First-principles data

## Zn8In8SbP7S8 in P1, #1, (2-14) slab
DFT (r2SCAN) results
specific surface energy: 0.50 J m-2

## ZrTaN2 in P4/mmm, #123, (210) slab
DFT (LDA) results
specific surface energy: 2.13 J m-2

## Zr3ZnO in Cmcm, #63, (131) slab
DFT (r2SCAN) results
specific surface energy: 1.80 J m-2

## SrGaGeH in P3m1, #156, (11-20) slab
DFT (r2SCAN) results
specific surface energy: 0.85 J m-2

## La8Ir24ZnGa15 in Cmm2, #35, (110) slab
DFT (r2SCAN) results
specific surface energy: 1.62 J m-2

## Co3GaPb2 in P6/mmm, (30-31) surface
DFT (r2SCAN) results
specific surface energy: 0.63 J m-2

## AgZn2GaSe4 in I-42m, (102) surface
DFT (r2SCAN) results
specific surface energy: 0.39 J m-2

## CaIrSn2 in Cmcm, #63, (041) slab
DFT (r2SCAN) results
specific surface energy: 0.87 J m-2

## BaSr4Ca11O16 in I4/mmm, (103) surface
DFT (r2SCAN) results
specific surface energy: 0.90 J m-2

## macedonite (PbTiO3), (102) slab
DFT (r2SCAN) results
specific surface energy: 0.84 J m-2

## ZrTiAs in Pnma, #62, (210) slab
r2SCAN+rVV10 results
specific surface energy: 1.91 J m-2

## Cr3Ni7 in C2/m, #12, (30-1) slab
DFT (r2SCAN) results
specific surface energy: 2.45 J m-2

## BiScSe3 in Pnma, #62, (001) slab
r2SCAN+rVV10 results
specific surface energy: 0.25 J m-2

## UMoC2 in Pnma, #62, (112) slab
DFT-PBEsol results
specific surface energy: 2.65 J m-2

## Zr2Ni3Ga5 in Cmc21, (021) surface, no spin
DFT (r2SCAN) results
specific surface energy: 1.72 J m-2

## NdGaTe2 in P2_1/m, #11, (011) slab
r2SCAN+rVV10 results
specific surface energy: 0.58 J m-2